First-principles data

The (0001) surface of MgBe2N2 (P63/mmc) was studied in r2SCAN, where its surface energy equals 1.35 J/m².

The (221) face of Ni3Zn (#221) was studied in r2SCAN, where its surface energy equals 2.07 J/m².